Calculated properties

Formula, Space group, System, Method, Work function φ [eV]
(11-20) rhombohedral Zr2TaMoC4 surface, "R3m, rhombohedral", 8.0 Å film, HSE06 hybrid DFT, 3.5
(100) tetragonal CaRuNiSi2 surface, "I-4m2, tetragonal", 7.9 Å film, DFT (PBEsol), 4.2
ThRh2B2C, I4/mmm, "(100) surface, 5.8 Å film", DFT (PBEsol), 4.2
ZrPtSi2, Cmcm, "(001) surface, 9.8 Å film", HSE06 hybrid DFT, 4.5